[DFT (PBEsol)] (112̄0) hexagonal ordered Mg₂PtIn₀.₅Al₀.₅ surface (space group P6̄m2), film 9.0 angstroms in thickness: electronic DOS in a window of about ±0.2 eV centered on the Fermi energy = 0.445 states/eV per atom
[DFT (r2SCAN)] Cr3N2 (space group R-3c): formation enthalpy = -0.31 eV/atom
[DFT (r2SCAN)] rhombohedral lithium platinum silicide (Li₄Pt₃Si) (space group R32), bismuth on the silicon site, on 1 of 4 sublattice sites: electronic DOS in a window of about ±0.4 eV centered on the Fermi energy = 0.257 states/eV per atom
[HSE06+D3] monoclinic lutetium indium iodide (LuInI₆) (space group C2), ultrathin sheet, thickness 1 layer: ionization energy = 7.12 eV
[hybrid DFT (HSE06)] orthorhombic BiCu₂K₄Sb (space group Amm2), silicon on the antimony site, on 1 of 4 sublattice sites: computed largest energy gap near the Fermi level = 0.480 eV, computed electronic gap between occupied and empty levels = 0.351 eV, total spin magnetic moment of the cell = 1 μB, maximum site-projected spin moment = 0.179 μB
[r2SCAN+SOC] CsC2N5 (space group C2/c) (remark: doubtful): CBM effective mass = 5.14 m_0
[B3PW91] hexagonal cesium gadolinium sulfide (CsGdS₂) (space group P6₃/mmc): computed largest energy gap near the Fermi level = 3.245 eV, computed electronic gap between occupied and empty levels = 3.245 eV, maximum site-projected spin moment = 6.852 μB
[DFT (r2SCAN)] orthorhombic Ta-Au-Al compound Ta₂AuAl (space group Immm), platinum on the gold site, on 1 of 9 sublattice sites: electronic DOS in a window of about ±0.4 eV centered on the Fermi energy = 0.567 states/eV per atom
[DFT (r2SCAN)] (101̄0) hexagonal Cd₃S₂Te surface (space group P6₃mc), film 11.1 angstroms in thickness: γ_surf = 0.26 J m-2
[PET-OMat-S (machine-learned potential)] tetragonal yttrium platinum selenide (Y₅PtSe₄) (space group I4/mmm), (100) surface, film 4.0 angstroms in thickness: γ_surf = 0.90 J m-2
[HSE12] (101) tetragonal Ni-Au-In compound NiAuIn₄ surface (space group P4/mmm), film 11.0 angstroms in thickness: computed band gap Eg = 0.00 eV
[DFT (PBEsol)] (100) tetragonal Pb₃SSe₄Sn₂ surface (space group I4/mmm), film 8.5 angstroms in thickness: γ_surf = 0.33 J m-2
[PBEsol+SOC] Mg2CuAs2O8 (space group P-1), (001) surface, 6.2 Å film: net magnetic moment μ = 0.08 μB per atom
[SOGGA] InVO4 (space group Cmcm), Sc substituting for V, 1 in 6: total spin magnetic moment of the cell = 2.001 μB, maximum site-projected spin moment = 0.643 μB
[DFT (LDA)] tetragonal Zr-Ir-Ga compound ZrIrGa₅ (space group P4/mmm), lithium on the gallium site (12-fold site), on 1 of 20 sublattice sites (remark: doubtful): substitution energy E_sub = -0.37 eV
[r2SCAN+D3(BJ)-ATM] Al2VO5 (space group Cmcm), (001) surface, 14.3 Å film (remark: doubtful: it includes the strain energy of another functional's geometry): γ_surf = 1.18 J m-2
[PET-OMat-S (machine-learned potential)] tetragonal Cl₅Cs₂NbSe (space group I4mm), sulfur on the selenium site, on 1 of 4 sublattice sites: substitution energy E_sub = -0.30 eV
[HISS] (010) monoclinic ordered InGaS₀.₅Te₂.₅ surface (space group Cm), film 4.2 angstroms in thickness: computed band gap Eg = 2.28 eV
[PET-OMat-S (machine-learned potential)] tantalum molybdenum selenide (TaMoSe₄), neutral molybdenum-on-tantalum antisite in a sheet, 36-site supercell, all Δμ = 0 relative to the elemental phases: defect formation energy = 0.27 eV
[hybrid DFT (HSE06)] MnFe4Al3 (space group P4/mmm), (110) surface, 4.0 Å film: net magnetic moment μ = 1.89 μB per atom
[hybrid DFT (HSE06)] Ba-In-Bi compound BaIn₃Bi, (100) surface slab, thickness ≈ 7 Å (remark: doubtful): electronic DOS in a window of about ±0.2 eV centered on the Fermi energy = 0.377 states/eV per atom
[hybrid DFT (HSE06)] tetragonal Pd-Cu compound Pd₈Cu (space group I4/mmm) (remark: doubtful: it includes the strain energy of another functional's geometry): formation enthalpy = -0.06 eV/atom
[SevenNet-0 (machine-learned potential)] triclinic ordered Ba₂ZnAs₀.₅P₁.₅ (space group P1): elastic-constant Debye temperature TD = 181.5 K
[optPBE-vdW] orthorhombic Ti-Mo-Al-Co compound Ti₆Mo₂AlCo₃ (space group Cmmm) (remark: doubtful: it includes the strain energy of another functional's geometry): formation enthalpy = -0.30 eV/atom